DFT-PBEsol predicts that Fe5PdPt6 (space group Immm, no. 71) has a D_calc of 15.74 g/cm3, a mean distance to the closest neighbouring atom of 2.631 Å, an a-axis lattice constant of 3.813 Å, a lattice constant b of 7.521 Å, a unit cell dimension c of 11.45 Å and a Pd-site bond length averaged over the 12 nearest neighbours of 2.724 Å.

DFT-r2SCAN gives Nb5W2 (space group R-3m, no. 166) a D_calc of 11.41 g/cm3, a mean distance to the closest neighbouring atom of 2.770 Å, an a-axis lattice constant of 4.614 Å, a unit cell dimension c of 19.71 Å and a W-site bond length averaged over the 8 nearest neighbours of 2.802 Å.